DFT results

wurtzite ZnO, Re on the Zn site (Re_Zn), charge +2, spin 3/2, about Cs symmetry, nucleus: Zn with 4 O at 1.90 to 2.15 Å, 3.02 Å from the atom with the most spin
functional: HSE
remark: the isotropic part lacks core polarization
isotropic hyperfine coupling constant of ⁶⁷Zn: 6.34 MHz
⁶⁷Zn dipolar hyperfine coupling T (A∥ = a_iso + 2T): 0.17 MHz